r2SCAN meta-GGA gives Al₈La₃Sc in R3m a (ρλ)_max (worst transport axis) of 22.9 ×10⁻¹⁶ Ω m². r2SCAN meta-GGA gives Li₃Pd₂Sn in Fddd a (ρλ)_max (worst transport axis) of 20.9 ×10⁻¹⁶ Ω m². r2SCAN meta-GGA predicts that Sc2MgSn2 in P4/mbm has a (ρλ)_max (worst transport axis) of 33.8 ×10⁻¹⁶ Ω m². r2SCAN meta-GGA predicts that La2NiRu in P21/m has a (ρλ)_max (worst transport axis) of 60.9 ×10⁻¹⁶ Ω m². r2SCAN meta-GGA gives CeRh₆Si₄ in P-6m2 a (ρλ)_max (worst transport axis) of 26.0 ×10⁻¹⁶ Ω m². r2SCAN+rVV10 gives Sr8Ga2O in C2/m a (ρλ)_max (worst transport axis) of 242 ×10⁻¹⁶ Ω m² and a degree of spin polarization of the current of -59 %. r2SCAN meta-GGA predicts that Sb₂ScV₂Zr in I4mm has a (ρλ)_max (worst transport axis) of 56.7 ×10⁻¹⁶ Ω m². r2SCAN meta-GGA predicts that Al₂MnTi in P4/mmm has a (ρλ)_max (worst transport axis) of 10.9 ×10⁻¹⁶ Ω m² and a degree of spin polarization of the current of 7 %. r2SCAN meta-GGA predicts that Co₆Fe₅Rh in Cmmm has a (ρλ)_max (worst transport axis) of 17.7 ×10⁻¹⁶ Ω m² and a degree of spin polarization of the current of 71 %. r2SCAN+rVV10 gives La₂OSb in P4/nmm a (ρλ)_max (worst transport axis) of 105 ×10⁻¹⁶ Ω m². r2SCAN meta-GGA gives Al₃Ca₂Ge₂MgPt in Amm2 a (ρλ)_max (worst transport axis) of 26.0 ×10⁻¹⁶ Ω m². r2SCAN meta-GGA predicts that Hf2Co2Si in Cmmm has a (ρλ)_max (worst transport axis) of 23.0 ×10⁻¹⁶ Ω m². r2SCAN meta-GGA predicts that Ir₄MnRh in C2/m has a (ρλ)_max (worst transport axis) of 14.8 ×10⁻¹⁶ Ω m². r2SCAN meta-GGA predicts that AlY₆Zn₅ in Cmmm has a (ρλ)_max (worst transport axis) of 17.7 ×10⁻¹⁶ Ω m². r2SCAN meta-GGA predicts that AlRh₄SnZn₂ in P4/mmm has a (ρλ)_max (worst transport axis) of 21.5 ×10⁻¹⁶ Ω m². r2SCAN meta-GGA gives MgSi₂ in R-3m a (ρλ)_max (worst transport axis) of 24.9 ×10⁻¹⁶ Ω m². r2SCAN meta-GGA predicts that FeHfNiSc in P4mm has a (ρλ)_max (worst transport axis) of 17.6 ×10⁻¹⁶ Ω m². r2SCAN meta-GGA gives Ni₅P₂Pd in Immm a (ρλ)_max (worst transport axis) of 19.6 ×10⁻¹⁶ Ω m². r2SCAN meta-GGA predicts that La₃P₄Rh₄ in Immm has a (ρλ)_max (worst transport axis) of 42.1 ×10⁻¹⁶ Ω m². r2SCAN meta-GGA predicts that Y2Pd5Au5 in C2/m has a (ρλ)_max (worst transport axis) of 35.1 ×10⁻¹⁶ Ω m². r2SCAN meta-GGA predicts that C₂Cr₄GeZn in P-6m2 has a (ρλ)_max (worst transport axis) of 79.5 ×10⁻¹⁶ Ω m² and a degree of spin polarization of the current of 14 %. r2SCAN meta-GGA predicts that B₂Co₉Ge₄ in I-42m has a (ρλ)_max (worst transport axis) of 36.3 ×10⁻¹⁶ Ω m² and a degree of spin polarization of the current of 78 %. r2SCAN meta-GGA predicts that V2MnFe in P4/mmm has a (ρλ)_max (worst transport axis) of 12.3 ×10⁻¹⁶ Ω m² and a degree of spin polarization of the current of 87 %. r2SCAN meta-GGA gives PtRh in R-3m a (ρλ)_max (worst transport axis) of 5.36 ×10⁻¹⁶ Ω m².